Computed values

DFT (PBEsol) run on MgNb2O6 (Cmmm) finished: configurational energy (P42/mnm ordering taken as zero) = 35.83 meV per atom
RPBE run on MgTa2O6 (P-421m) (remark: doubtful: it includes the strain energy of another functional's geometry) finished: configurational energy (P42/mnm ordering taken as zero) = 18.32 meV per atom
r2SCAN meta-GGA run on Cr₂O₆V (P4̄2₁m, #113) (remark: doubtful: it includes the strain energy of another functional's geometry) finished: configurational energy (P42/mnm ordering taken as zero) = -3.896 meV per atom
PBEsol+D3 run on Al₂O₆Te (P4̄2₁m, #113) (remark: doubtful: it includes the strain energy of another functional's geometry) finished: configurational energy (P42/mnm ordering taken as zero) = 199.7 meV per atom